Computed values

| Crystal | Space group | Theory | Energy of formation [eV per atom] | experiment |
|---|---|---|---|---|
| β-SrCN2 | R-3m | r2SCAN | -0.98 | SrCN2 (phase not stated): formation enthalpy -72.5 kcal/mol (298 K) |
| InNiSb | F-43m | LDA | -0.20 | - |